DFT results

r2SCAN+rVV10 predicts that initially unpassivated aluminum (110) surface with chlorine adsorbed to an areal density of 2.2 atoms/nm² (surface area of 0.90 nm² per cell) has a back-bond scission count per cell of 0.0. r2SCAN+rVV10 predicts that initially unpassivated nickel (111) surface with hydrogen adsorbed to an areal density of 4.8 atoms/nm² (surface area of 0.62 nm² per cell) has a back-bond scission count per cell of 0.0. r2SCAN+rVV10 gives HBr adsorbed on clean Si(100)-p(2×2) with tilted dimers, 1.7 molecules nm⁻² (surface area of 1.18 nm² per cell) a back-bond scission count per cell of 0.0. r2SCAN+rVV10 gives NiSi(010) (Pnma, b < a and b < c) with 10.6 Cl atoms per nm² adsorbed on the clean surface (surface area of 1.13 nm² per cell) (remark: a rebuilt layer, which a real surface needn't reach; the starting surface has a lower form) a back-bond scission count per cell of 13.